Formula; Symmetry; Case; Functional; Result
Ru2PtNi; R3m; (11-20) surface, 5.3 Å film; PBEsol; calculated E_gap 0.00 eV
cubic LiZrRhPb; F4̄3m, #216; (110) slab, 6.9 Å film; PBEsol; WF 3.39 eV
thortveitite-type Ca₂As₂O₇; -; -; DD-RSH-CAM; "calculated maximum gap around the Fermi energy 8.326 eV; calculated HOMO-LUMO gap 8.326 eV"
tetragonal CaCuAl; I4/mmm, #139; neutral Al self-interstitial, 30-atom cell, from the pure elements; PBEsol; formation enthalpy 0.82 eV